First-principles data

Li2 S1 Se3 Si1 Sr1 (Cm, no. 8); r²SCAN; mean electron effective mass 0.41 electron masses